DFT results

Ga [Cmce], -2.4% biaxial strain in the (001) plane / RPBE+D3 / density of states within about 0.2 eV of the Fermi level 0.215 states/eV per atom / energy relative to the unstrained cell 8.885 meV/atom / mean in-plane stress, positive in tension -2.811 GPa
HfZrTi2O8 [P422] / GGA-PBE / formation energy -3.24 eV per atom